DFT results

r²SCAN gives barium aluminate (C2) (remark: doubtful) a static dielectric constant of 12.6.